Computed values

LDA predicts that the (11-20) face of HfSiC2 [R3m] (film thickness 8.3 Å) (remark: doubtful: it includes the strain energy of another functional's geometry) has a surface formation energy of 1.8 J m⁻². PBE+U predicts that the (110) surface of anatase TiO2 [I41/amd] (5.4 Å film) (remark: doubtful: it includes the strain energy of another functional's geometry) has a surface formation energy of 1.1 J m⁻². Measurements on TiO2 (anatase, I41/amd) find a mean surface energy of 0.74 J/m² (anhydrous surface). PBEsol gives the (010) face of Hf2Ta3C5 [Immm] (film thickness 9.0 Å) a surface formation energy of 1.8 J m⁻². PBEsol predicts that the (100) face of W2MoSi6 [C2/m] (film thickness 15.6 Å) has a surface formation energy of 2.8 J m⁻². MACE-MPA-0 (machine-learned potential) gives the (001) face of clinopyroxene magnesium metagermanate (film thickness 7.7 Å) a surface formation energy of 1.2 J m⁻². PBEsol predicts that the (100) face of tetragonal zirconia (film thickness 5.4 Å) has a surface formation energy of 1.8 J m⁻². When ZrO2 (tetragonal, P42/nmc) is measured, the mean surface energy is 0.9 J/m² (nanostructure, surface enthalpy, nanocrystalline samples, area from XRD crystallite size, oxide melt solution calorimetry). r2SCAN predicts that the (100) surface of PtNiGeSi [Pmn21] (5.3 Å film) (remark: doubtful: it includes the strain energy of another functional's geometry) has a surface formation energy of 1.6 J m⁻². MACE-MPA-0 (machine-learned potential) predicts that the (100) face of Co4Pt2Ni [C2/m] (film thickness 4.2 Å) has a surface formation energy of 2.1 J m⁻². PET-OMAD-S (machine-learned potential) gives the (010) face of Sc2GaN3 [Immm] (film thickness 4.5 Å) a surface formation energy of 1.0 J m⁻². PBEsol predicts that the (100) face of CoNiCu2 [I-4m2] (film thickness 5.3 Å) has a surface formation energy of 2.2 J m⁻². PET-OMAD-S (machine-learned potential) predicts that the (010) face of K4NaCl5 [Immm] (film thickness 6.2 Å) has a surface formation energy of 0.1 J m⁻². revPBE predicts that the (110) face of Zn2SO [P4/mmm] (film thickness 4.7 Å) has a surface formation energy of 0.0 J m⁻². r2SCAN predicts that the (010) face of Ti2CN [Pmmn] (film thickness 4.2 Å) (remark: doubtful: it includes the strain energy of another functional's geometry) has a surface formation energy of 1.7 J m⁻². PBE gives the (100) surface of TaNbSe8 [P422] (11.8 Å film) (remark: doubtful: it includes the strain energy of another functional's geometry) a surface formation energy of 0.0 J m⁻². PBE predicts that the (10-10) face of CsTlI2 [P-3m1] (film thickness 13.5 Å) has a surface formation energy of 0.1 J m⁻². r2SCAN predicts that the (100) face of Ta4NbC5 [C2/m] (film thickness 13.7 Å) (remark: doubtful: it includes the strain energy of another functional's geometry) has a surface formation energy of 3.4 J m⁻². BLYP predicts that the (001) face of rock-salt magnesium sulfide [Fm-3m] (film thickness 7.8 Å) has a surface formation energy of 0.3 J m⁻². PBEsol predicts that the (101) face of BaIr2P2 [I4/mmm] (film thickness 3.8 Å) has a surface formation energy of 1.3 J m⁻². CHGNet 0.3.0 (machine-learned potential) gives the (001) face of B1 indium nitride (film thickness 9.3 Å) a surface formation energy of 0.2 J m⁻². PBE gives the (11-20) face of δ-tungsten mononitride [P-6m2] (film thickness 5.7 Å) a surface formation energy of 1.7 J m⁻². PET-MAD-S 1.6 (machine-learned potential) gives the (110) face of WSnS2Te2 [Imm2] (film thickness 16.1 Å) a surface formation energy of 0.3 J m⁻². PET-OMat-S (machine-learned potential) predicts that the (110) face of zinc-blende copper(I) chloride (film thickness 16.9 Å) has a surface formation energy of -0.2 J m⁻². PET-OMat-S (machine-learned potential) gives the (010) face of IrBi2 [P21/c] (film thickness 13.6 Å) a surface formation energy of 0.6 J m⁻². PBEsol predicts that the (11-20) face of Mg2SSe [R-3m] (film thickness 7.5 Å) has a surface formation energy of 0.8 J m⁻². PBE gives the (001) surface of rock-salt ZrN [Fm-3m] (11.4 Å film) (remark: doubtful: it includes the strain energy of another functional's geometry) a surface formation energy of 1.3 J m⁻². r2SCAN gives the (11-20) surface of Ga2AlSb3 [P3m1] (8.8 Å film) a surface formation energy of 0.6 J m⁻². SevenNet-0 (machine-learned potential) predicts that the (110) face of MnCoNi2 [Pmmm] (film thickness 7.9 Å) (remark: not the ground state) has a surface formation energy of 1.4 J m⁻². PET-OMAD-S (machine-learned potential) predicts that the (010) face of InGa4As3Sb2 [Cm] (film thickness 6.3 Å) has a surface formation energy of 0.5 J m⁻². r2SCAN+SOC predicts that the (110) surface of LiGe2N3 [Cmc21] (9.6 Å film) (remark: doubtful: it includes the strain energy of another functional's geometry) has a surface formation energy of 1.5 J m⁻². PBEsol gives the (110) face of Ti2ZnSi [Pmmm] (film thickness 9.0 Å) a surface formation energy of 2.0 J m⁻². MACE-MPA-0 (machine-learned potential) gives the (11-20) face of cobalt aluminide (CoAl) [P-6m2] (film thickness 5.4 Å) a surface formation energy of 1.8 J m⁻². rev-vdW-DF2 gives the (111) face of silver (Ag) (film thickness 18.7 Å) (remark: doubtful: it includes the strain energy of another functional's geometry) a surface formation energy of 1.0 J m⁻². When Ag (Fm-3m) is measured, the mean surface energy is 1.14 J/m² (crystal-vapor).